Calculated properties

Task: estimate the HSE06 on r²SCAN geometries result for a Zn atom (bonded to 6 O; to 5 O without the defect; 2.76 Å from the defect) at interstitial H (charge -1; as a hydroxyl; nearest metals Zn at 2.5 Å, Zn at 2.7 Å, Zn at 2.8 Å, Zn at 2.8 Å and Ga at 3.0 Å) in a-In–Ga–Zn–O with cation ratio In:Ga:Zn = 1:1:4 (remark: such values missed their lab check; a learned potential made the glass; metals trap two of the electrons, and in HSE06 such forms are almost never as stable as charge +1).
Answer: ⁶⁷Zn quadrupolar coupling constant C_Q 22.2 MHz

Task: estimate the optB88-vdW//rev-vdW-DF2 result for the reaction AlH(CH3)2* → AlH(CH3)* + CH3* on Al-terminated γ-TiAl(110) precovered with 10.2 CH3 per nm² (simulation cell of 1.37 nm² in the surface plane) (remark: the same calculation in rev-vdW-DF2 missed its lab check on clean surfaces' barriers; the layer has a lower arrangement that the search missed; the surface itself rearranges; the layer rearranges into a higher form than its reference, and a lower one may exist; may include a further rebuilding of the surface).
Answer: TS energy vs. gas-phase reactant 2.47 eV

Q: What does ωB97X-D3(BJ) give for the gas-phase TS for protolytic formation of Al(CH₃CH₂O)(C₂H₅)₂ from Al(C₂H₅)₃ and CH₃CH₂OH with release of C₂H₆ (reaction path with 2S+1 = 1)?
A: The absolute value of the imaginary frequency is 1252 cm⁻¹, the length of the additional Al-H bond between the two reactants is 1.80 Å, the bond order (Mayer) of the additional Al···H bonding interaction between the reactants is 0.13 and the Hirshfeld group charge Q of the atoms originating from the first reactant is -0.05 e.

Task: estimate the r²SCAN on HSE06 geometries result for the chlorine-calcium pair (Cl(O)–Ca(Zr)) in monoclinic O₂Zr (P2₁/c) (charge -2, spin 1/2, on the O site with 3 Zr at a mean 2.09 Å, about C1 symmetry, nucleus: Cl with 2 Zr at 2.44 to 2.47 Å, 3 O at 2.62 to 2.78 Å and 1 Ca at 2.66 Å, part of the defect, 2.47 Å from the atom with the most spin).
Answer: ³⁵Cl quadrupole coupling constant -12.3 MHz and site spin magnetisation (Voronoi-cell integration) 0.013 electrons

Q: What does optB88-vdW//rev-vdW-DF2 give for PH₂ adsorbed on η2-CuAl(001) terminated by Al and Cu (axes b < c < a) (remark: the same calculation in rev-vdW-DF2 missed its lab check)?
A: The formation energy ΔEf with respect to gaseous PH₃ and H₂ is -1.31 eV.

Task: estimate the DD-r²SCAN result for the vacancy-iron pair (V(N)–Fe(Ga)) in wurtzite GaN (P6₃mc) (M_tot = 5 μ_B at q = +1, M_tot = 4 μ_B at q = 0) (remark: such barriers missed their lab check, and real ones can be far lower).
Answer: nonradiative electron capture barrier in the Marcus approximation, charge state +1 before capture 0.76 eV, classical hole capture barrier at charge 0 from the configuration coordinate diagram 0.80 eV and activation barrier for capture of a hole at charge 0, Marcus model 0.79 eV

Task: estimate the rev-vdW-DF2//r²SCAN+rVV10 result for the removal of one surface atom as Ti(g) on restructured C54 TiSi₂(001) with 15.3 F nm⁻² adsorbed on the initially bare surface (lateral cell area of 1.57 nm²) (remark: not checked against measurements; a rebuilt layer, which a real surface needn't reach; an upper bound).
Answer: energy required for removal at the least strongly held site found, any ligands being taken from the surface 7.90 eV

Q: What does ωB97M-V/SMD//B3LYP-D4 give for the first transition state in the aqueous cleavage of the Si-Ge bond of Si(OH)F2-GeH3 (a cluster model of SiGe) by OH⁻ (3 further explicit waters, etchant at 1 mol/L, associative path; at this point: Si-O forms and 2 H transfers)?
A: The Wiberg bond order between the central Si and the leaving Ge is 0.90, the intrinsic atomic orbital (IAO) charge on the Si center is 1.63 e, the charge of the departing Ge atom in the intrinsic atomic orbital basis is 0.14 e and the bond order (Wiberg) of the nascent Si–O bond is 0.21.